First-principles data

| formula | space group | case | method | remark | result |
|---|---|---|---|---|---|
| LiSbO3 | C2/m | - | r2SCAN meta-GGA | - | formation energy with respect to competing phases 16 meV/atom |
| Ca₄IrIn | #2 | element: Ir | r2SCAN meta-GGA | - | γ (most stable face and termination) 0.55 J/m²; top-view Ir coverage of the most stable facet 10 % |
| Y₂C₂Sb | #12 | - | r²SCAN+rVV10 | - | shear modulus G 37 GPa; elastic modulus 96 GPa |
| Ba2MnNi2 | P-3m1 | (0001) surface | r²SCAN+rVV10 | - | E_surf 0.31 J/m² |
| Rb2GeBr4 | Pnma | (013) surface | r2SCAN meta-GGA | - | E_surf 0.12 J/m² |
| Pt₆Cu₂Be | #162 | - | r2SCAN meta-GGA | - | calculated energy gap 0.00 eV |
| LaPd5 | P6/mmm | - | r2SCAN meta-GGA | - | crystal density 10.08 g/cm3; formation energy with respect to competing phases -36 meV/atom; crystal binding energy relative to isolated atoms 4.67 eV per atom; D(EF) 0.99 per eV per atom |
| RbTa₂O₅F | #119 | - | r2SCAN meta-GGA | with most of the surface rearranged | area-weighted mean surface energy from the Wulff construction 0.87 J/m²; flatness of the equilibrium crystal shape 1; elongation of the equilibrium crystal habit 1.06; sphericity of the Wulff shape 0.95; formation energy of a 5 nm nanoparticle -2.989 eV per atom |